First-principles data

Compound	System	Theory	Remark	Adsorption energy E_ads of the reactant (negative = exothermic) [eV]
α-cristobalite SiO2(101) with 4.9 single silanols per nm²	reaction O-InMe2* + MeNH2 → O-InMe(NHMe)* + CH4 (co-reactant's ligand exchange; following O-H* + InMe3 → O-InMe2* + CH4; the grafted In is bonded to one O and one OH of the surface), 1.63 nm² cell	HSE06-D3(BJ)//r2SCAN+rVV10 with a CCSD(T) cluster correction	not checked against measurements; includes a rearrangement of the surface	-1.07